According to r2SCAN, Ti(CO3)2 (titanium(IV) carbonate) (#205) has a cell volume per atom of 11.8 A^3/atom.
At the r2SCAN level, SrGeTeO6 (P312) shows a total magnetic moment per atom of 0.00 μB per atom.
At the r2SCAN+rVV10 level, chalcopyrite ZnSiAs2 (I-42d) shows a highest principal lattice thermal conductivity (LTC) at 300 K from an r2SCAN phonon BTE calculation of 23.69 W/m-K.
According to phonons alone in PBEsol, at 300 K, rock-salt holmium monoselenide (#225) has an electron mean free path at 300 K of 3.9 nm.
At the Eliashberg theory (on r2SCAN's linear response, with PBEsol's spin-orbit correction) level, Sr2IrCu (#160) shows a r2SCAN superconducting critical temperature from the anisotropic Eliashberg equations with any spin–orbit coupling (SOC) correction applied of 0.0 K, an electron-phonon coupling constant λ of 0.19, an isotropic Eliashberg T_c of 0.0 K, a product λ⟨ω²⟩ of EPC constant and mean square phonon frequency in r2SCAN, with any SOC correction of 54 meV² and a logarithmic average phonon frequency ω_log in r2SCAN, including any spin-orbit correction of 12.6 meV.
According to Boltzmann transport at a constant relaxation time (r2SCAN's bands fitted to HSE06's, with spin-orbit coupling), cubic cadmium sulphide (#216) (temperature: 600, bands: hse06, doping: 21) has a maximum n-type power factor at 600 K (τ = 10 fs) of 4.6 μW/(cm K²), a peak thermoelectric power factor (PF) for electrons along the most favorable axis at 600 K with a constant relaxation time of 10 fs of 4.6 μW/(cm K²), an n-type power factor anisotropy at 600 K (best-axis peak over worst-axis value at the same doping) of 1.0, a thermoelectric power for 10²¹ holes/cm³ at 600 K assuming a constant relaxation time of 122 μV/K, a conductivity effective mass m*_c at 600 K for a hole concentration of 10²¹ cm⁻³ of 0.90 m0 and a N_v*K* at 600 K for a hole density of 10²¹ cm⁻³ of 4.1.
At the r2SCAN level, the (100) surface of Yb2ZnSe4 (Fd-3m) shows a work function φ of 5.72 eV.
At the full matrix elements in PBEsol, on HSE06's bands level, SrTiN2 (#129) shows a μ_e from full e–ph matrix elements of 190 cm²/Vs and a hole mobility μ_h (full matrix elements) of 63 cm²/Vs.
At the HSE06 with spin-orbit coupling where it matters, over all directions level, Mg2Sn2AsP3 (C2) shows an electron effective mass of 0.16 m0.
According to r2SCAN+rVV10, TiNiGa (P-62m) has a crystallographic density D_x of 7.24 g/cm3, a formation energy with respect to competing phases of -33 meV per atom, an atomization energy per atom of 4.88 eV per atom and a total DOS at the Fermi energy of 0.53 per eV per atom.
According to r2SCAN, ZrSb (#63) has an intermediate-to-maximum principal plasma frequency ratio of 0.94, a solar-weighted absorptance of a planar surface of 50 %, a luminous transmittance in daylight (10 nm film) of 25 %, a Q_LSP (−ε′/ε″) at 633 nm of 0.00, a reflectance at 633 nm of 48 % and a polarization contrast in reflectance at 633 nm of 7 points.
According to r2SCAN, Sc2Hf3Ge4 (#14) has a bulk modulus K of 118 GPa.
At the r2SCAN level, LuTiTaO6 (P21/c) shows a bulk modulus K of 167 GPa.
At the r2SCAN level, CsCl-type cadmium(II) oxide shows a v_F (rms) of 2.87 10⁵ m/s, an unscreened plasma frequency along a of 1.11 eV, a plasma frequency for light polarized along b of 1.11 eV and a ħω_p,c of 1.11 eV.
At the r2SCAN level, hcp ruthenium metal (#194) shows a formation energy from the elements of 0.00 eV per atom.
According to Boltzmann equation in r2SCAN+rVV10, Ge3AsP2 (#12) has an off-diagonal share of the lattice thermal conductivity at 300 K from r2SCAN Boltzmann transport of 0.31 %, an anisotropy factor κ_lat(max)/κ_lat(min) at T = 300 K from the BTE with the r2SCAN meta-GGA of 15.88, a lattice contribution to the thermal conductivity along the least conducting axis at 300 K, calculated by solving the BTE with the r²SCAN functional of 2.45 W/m-K, a ⟨Γ/ω⟩ (phonon BTE, r2SCAN, 300 K) of 0.34 % and a direction-averaged lattice contribution to the thermal conductivity at 300 K from Boltzmann transport theory at the r2SCAN level of 19.73 W/m-K.